{"formula": "AlN", "case": "hafnium substituting for aluminum, minimum-energy configuration at every charge state", "xc": "DD-r2SCAN", "remark": "not checked against measurements", "minimum principal component of the elastic dipole tensor for q = 0 (positive = expansive) [eV]": 11.8, "median of the three elastic dipole tensor eigenvalues for the defect with charge 0 (positive when the crystal tends to expand) [eV]": 13.2, "largest principal value of the elastic dipole tensor in charge state 0 (positive for lattice expansion) [eV]": 14.7}
{"formula": "m-ZrO2(-111), clean surface", "case": "reaction Zr* + WCl6(g) → [1 W in Zr's place, with 2 Cl adsorbed]* + ZrCl4(g) at a top Zr atom (originally bonded to 6 O), 1.33 nm^2 surface supercell", "xc": "r2SCAN+rVV10", "remark": "not checked against measurements", "ΔE_rxn of the conversion [eV]": -2.31}
{"formula": "SiH4 adsorbed on the clean MgO(100) surface", "case": "0.71 intact molecules per nm²", "xc": "r2SCAN+rVV10", "surface preparation energy (distortion to the adsorption geometry) [eV]": 0.00, "E_def(adsorbate) [eV]": 0.02, "interaction energy between the distorted adsorbate and distorted surface [eV]": -0.36, "nonlocal dispersion contribution to the adsorption energy [eV]": -0.15, "ΔZPE_ads [eV]": 0.05, "maximum harmonic frequency of the adsorbate [cm⁻¹]": 2233}
{"formula": "gas-phase reaction Mo(MeCp)(CO)2(NO) + Si(OH)4 → Mo(OSi(OH)3)(CO)2(NO) + MeCpH", "case": "second reactant: a molecular model of a silanol, in a model with no Si-H; surface modeled: silica; MeCpH: 1-methylcyclopentadiene", "xc": "ωB97M-V//ωB97X-D3(BJ)", "remark": "not checked against measurements; the new group bends back onto the metal, which a surface may not allow", "ΔHr(T = 298 K) [kJ/mol]": 112.8, "ΔrG(100 °C, 1 bar) [kJ/mol]": 109.9, "ΔrG(200 °C, 1 bar) [kJ/mol]": 109.6, "ΔrG(300 °C, 1 bar) [kJ/mol]": 109.4, "ΔrG(400 °C, 1 bar) [kJ/mol]": 109.3}
{"formula": "an extra Al atom in amorphous WO3", "case": "Fermi level at mid-gap", "xc": "DFT (r2SCAN)", "remark": "not checked against measurements; a learned potential made the glass", "thermodynamically stable charge state [e]": 3}
{"formula": "extra Mo atom in porous organosilicate glass (SiCOH) with two methyl groups to three Si", "case": "charge +2, Fermi level at the gap centre, ⟨lowest-energy site⟩ averaged over the simulation cells", "xc": "HSE06 on r2SCAN geometries", "remark": "not checked against measurements; the glass is a bond-switching model", "solution energy relative to a free Mo atom [eV]": -0.15}
{"formula": "Al(N(CH3)2)(CH3) adsorbed on Mo(111)", "xc": "RPBE//rev-vdW-DF2", "remark": "the same calculation in rev-vdW-DF2 missed its lab check", "E_f (vs. Al(s), CH4(g), NH3(g), H2(g)) [eV]": 0.90}
{"formula": "a-InGaZnO4 at a low density of 4.75 g/cm³", "case": "Ga atom (bonded to 4 O; 3.60 Å from the defect) at interstitial H (charge +1; as a hydroxyl; nearest metals Ga at 2.6 Å, In at 2.8 Å, Ga at 2.9 Å, Zn at 3.0 Å and Zn at 3.4 Å)", "xc": "DFT (r2SCAN)", "remark": "such values missed their lab check; a learned potential made the glass; the sign means little, as η is near 1", "⁷¹Ga quadrupole coupling constant (C_Q) [MHz]": 14.3, "ηQ": 0.97}
{"formula": "the gas-phase reaction InCl2(NiPr2) → InHCl2 + iPrN=CMe2", "xc": "PBE0-D3(BJ)", "magnitude of the imaginary frequency at the transition state [cm⁻¹]": 906, "length of the C-H bond being cleaved at the first-order saddle point [angstrom]": 1.583, "length of the In-N bond being cleaved at the first-order saddle point [angstrom]": 2.159, "RTS(In-H) for bond formation [angstrom]": 1.898}
{"formula": "6-atom cobalt cluster on the (111) surface of rhodium", "case": "not reacted with the substrate", "xc": "DFT-PBEsol", "remark": "the same calculation in r2SCAN+rVV10 missed its lab check", "energy of the heaped or upright form less the flat-lying form [eV]": 0.91}
{"formula": "2-atom nickel cluster on the (0001) surface of titanium", "case": "lowest in energy among the flat-lying isomers", "xc": "DFT-PBEsol", "remark": "the program warned about an electronic state; the slab's magnetism may be an artefact", "min. d(Ni–Ni), intracluster [angstrom]": 2.49, "distance to the nearest surface Ti atom [angstrom]": 2.29, "sum of the Hirshfeld spin moments of the cluster atoms [μ_B]": 0.0, "cluster/support interaction energy with the isolated cluster kept at its adsorbed geometry (positive for attraction) [eV]": 8.83}
{"formula": "4H-SiC", "case": "boron substituting for silicon paired with hydrogen in an interstitial position, 4H polytype, charge -1, spin 1/2, on the hexagonal site of Si, about C3v symmetry, nucleus: Si with 4 C at 1.88 to 1.91 Å, 3.09 Å from the atom with the most spin, mean of 6 alike", "xc": "DD-PBE0 on HSE06 geometries", "remark": "the isotropic part lacks core polarization", "²⁹Si isotropic hyperfine coupling constant [MHz]": -8.11, "²⁹Si anisotropic hyperfine parameter b (with A∥ = a + 2b) [MHz]": -1.68}